Computed values

Compound & Method & Result \\
\hline
Fd-3m Si(100) on Fm-3m LiF(100) & r2SCAN+rVV10 & W_sep 0.326 J m⁻²; shortest interatomic distance across the interface 2.58 Å; interface dipole 1.55 eV \\
P63/mmc Zr2InN (0001)/P63/mmc Ru (0001) interface & r2SCAN+rVV10 & W_sep 5.42 J m⁻²; shortest interatomic distance across the interface 2.55 Å; contact potential difference (CPD) -0.610 eV \\